DFT results

Crystal  Space group  Case  Theory  Magnetic moment [Bohr magnetons per atom]
K2UF6 (potassium hexafluorouranate(IV))  P-62m  -  HISS  0.22
Na5CoSeO2  P4/mmm  -  GGA-PBEsol  0.22
Pd2PtNi3  R-3m  -  MS-PBEl  0.59
ZnV2O4  I41/amd  +1% biaxial strain in the (001) plane  SOGGA  0.00
Co3Ni7  C2/m  -  WC  0.97
CdMoF6  R-3  -  HSE  0.25
V2Ti2O7  C2/m  -  MS0  0.36
Ca2MnI6  P-31m  -  rev-vdW-DF2+SOC  0.56
LaCmBr3Cl3  P-6  -  optB86b-vdW+U  0.88
TiMnSe4  C2/m  -  HSE  0.51
Mn2IrRh2PtAl2  P-4m2  P-4m2 site ordering, fraction of unlike pairs = 100%  HSE  1.18
V8CrFe3  C2/m  -  GGA-PBEsol  0.14